formula & symmetry & system & method & remark & highest stable charge [e] & lowest stable charge [e] \\
\hline
rhombohedral GaInZnO$_4$ & R3m, rhombohedral & tin-for-zinc substitution & r2SCAN with HSE06 band edges & a further charge may be stable & 2 & 0.00 \\